Calculated properties

r²SCAN predicts that an O atom (bonded to 1 In and 2 Ga; 3.05 Å from the defect) at an O vacancy with one H 2.5 Å away (charge -1; as H on metal; the missing O was bonded to 2 In and 2 Zn; the metals nearest to the vacant site are In at 1.7 Å, Zn at 1.8 Å, In at 2.1 Å, Zn at 2.3 Å and Ga at 3.4 Å) in amorphous InGaZnO4 of low density (5.24 g/cm³) (remark: such values missed their lab check; a learned potential made the glass; it may ionize in a larger cell; metals trap two of the electrons, and in HSE06 such forms are almost never as stable as charge +1) has a quadrupole coupling C_Q of ¹⁷O of 4.96 MHz and a field-gradient asymmetry η of 0.37. DD-PBE0 on HSE06 geometries gives zinc at the titanium position in rutile O2Ti (charge -1, spin 1/2, about Cs symmetry, nucleus: O with 3 Ti at 1.91 to 2.04 Å, 2.77 Å from the atom with the most spin, mean of 2 alike) (remark: this charge is never the stable one) an isotropic ¹⁷O hyperfine coupling a of -2.89 MHz, an axial ¹⁷O hyperfine coupling b (A∥ = a + 2b) of -4.08 MHz, a quadrupole coupling eQVzz/h of ¹⁷O of 1.52 MHz and a net spin on the atom (in its Voronoi cell) of 0.022 electrons. r²SCAN gives the 13 O atoms (those within 4 Å of the defect) at interstitial H (charge -1; as H on metal; nearest metals In at 1.8 Å, In at 1.9 Å, In at 2.7 Å, In at 3.0 Å and Zn at 3.2 Å) in amorphous 3:2:1 indium-gallium-zinc oxide (remark: not checked against measurements; a learned potential made the glass; usually not the lowest form at this charge; without the cell's charged background, about 0.2 eV higher per unit of positive charge) a mean initial-state O 1s binding-energy shift (relative to the same atoms without the defect) of -0.15 eV. r2SCAN with semicore states predicts that an O atom (bonded to 3 In and 1 Zn at 1.93 to 2.39 Å) in amorphous In-Zn oxide (In:Zn = 2:1) (defect-free, quenched sample 5) (remark: such values missed their lab check; a learned potential made the glass) has a quadrupole coupling C_Q of ¹⁷O of 2.63 MHz.